Task: estimate the DFT (r2SCAN) result for a (010)-oriented surface of Zr-Nb-Al compound Zr2NbAl [Cmcm].
Answer: specific surface energy 2.0 J/m²